Ba2InTiS5 (Cmc21) / r2SCAN+rVV10 shifted to the HSE06 gap / computed offset of the absorption onset above the band gap: 0.31 eV / threshold energy for direct absorption of 10 per micrometer: 4.03 eV / optical absorption coefficient for vertical transitions at a wavelength of 589 nm: 0.00 per μm / ideal PCE at 0.5 μm absorber thickness (direct transitions only): 10.1 %
Ca5MgZn6 (Immm) / DFT-r2SCAN / minimum magnesium–zinc bond distance d$_{min}$: 2.91 angstrom / minimum calcium–zinc bond distance d$_{min}$: 3.03 angstrom
C$_4$H$_4$CdCl$_2$N$_6$ (C2/c) / r2SCAN+rVV10 / bulk-to-shear modulus ratio: 2.41 / compressional wave velocity: 3.42 km s⁻¹ / v$_t$: 1.77 km s⁻¹ / average speed of sound: 1.98 km s⁻¹ / Debye temperature: 251 K / lower limit of lattice thermal conductivity: 0.70 W/mK
minyulite (KAl$_2$(PO$_4$)$_2$(OH)·4H$_2$O) / r2SCAN+rVV10 / potassium 3p occupation number per atom: 6.0 / centroid of the occupied K 3p PDOS (E$_{VBM}$ = 0): -10.81 eV / aluminum 3p occupation number per atom: 0.7 / centroid of the occupied Al 3p PDOS (E$_{VBM}$ = 0): -4.97 eV / hydrogen 1s occupation number per atom: 0.4 / centroid of the occupied H 1s PDOS (E$_{VBM}$ = 0): -7.04 eV
Nb$_7$Fe$_6$B$_8$ (P6/m) / DFT-r2SCAN / first-neighbor distance r(B–B): 1.84 angstrom / minimum iron–boron bond distance d$_{min}$: 2.18 angstrom / minimum niobium–boron bond distance d$_{min}$: 2.39 angstrom
K2HgNpCl6 (R3) / r2SCAN+rVV10 / minimum neptunium–chlorine bond distance d$_{min}$: 2.61 angstrom / minimum potassium–chlorine bond distance d$_{min}$: 3.08 angstrom / minimum mercury–chlorine bond distance d$_{min}$: 3.54 angstrom
AcB$_3$O$_6$ (Ibam) / DFT-r2SCAN / E above hull: 30 meV per atom / cohesive energy per atom: 6.88 eV per atom / crystal density: 5.14 g/cm³ / formation energy with SOC: -2.968 eV per atom
MgCu2-type PrOs$_2$ / DFT-r2SCAN (remark: metallic, and in good metals electrons carry most of the heat) / bulk-to-shear modulus ratio: 14.3 / compressional wave velocity: 3.84 km s⁻¹ / v$_t$: 0.97 km s⁻¹ / average speed of sound: 1.11 km s⁻¹ / Debye temperature: 123 K / lower limit of lattice thermal conductivity: 0.45 W/mK
Ca$_4$Si$_3$O$_9$(OH)$_2$ (Ama2) / DFT-r2SCAN / avg. Bader vol. (Ca): 11.9 Å³ / avg. Bader vol. (H): 2.2 Å³ / avg. Bader vol. (Si): 2.8 Å³ / avg. Bader vol. (O): 16.4 Å³
CsSm(SeO$_3$)$_2$ (C2/c) / DFT-r2SCAN / conduction-band density-of-states effective mass: 5.2 mₑ / N$_c$ at 300 K: 2.9e+20 cm⁻³ / energy separation to the next conduction band: 0.10 eV / hole eff. mass: 3.5 mₑ / hole DOS effective mass: 5.4 mₑ / N$_v$ at 300 K: 3.2e+20 cm⁻³
RbHoSe2 (R-3m) / r2SCAN+rVV10 / G-modulus: 26.8 GPa / Young modulus: 66.6 GPa / transverse contraction ratio: 0.24 / crystal density: 5.71 g/cm³ / hydrostatic bulk modulus: 42.8 GPa / universal anisotropic index: 0.70
Sr$_2$Pt$_5$Au$_5$ (Pmmm) / DFT-r2SCAN / Sr-4d N(E$_F$) per eV per Sr atom: 0.091 / Pt-5d N(E$_F$) per eV per Pt atom: 0.57 / Au-5d N(E$_F$) per eV per Au atom: 0.12
CaLa$_4$As$_5$ (Immm) / r2SCAN+rVV10 / G-modulus: 30.7 GPa / Young modulus: 79.6 GPa / transverse contraction ratio: 0.30 / crystal density: 5.55 g/cm³ / hydrostatic bulk modulus: 65.4 GPa / universal anisotropic index: 1.2
CsCdH (Cmcm) / r2SCAN+rVV10 / width of the photon-energy range with hyperbolic dispersion: 1.63 eV / mean imaginary part of the interband dielectric function from 800 to 2500 nm: 0.92
WFe$_5$Al$_2$ (I4/mmm) / DFT-r2SCAN / heat of formation: -0.03 eV per atom
Sc$_3$AlO (Pm$\bar{3}$m) / DFT-r2SCAN / Bader partial charge averaged over Sc sites: 1.30 e / Bader partial charge averaged over Al sites: -2.31 e / Bader partial charge averaged over O sites: -1.60 e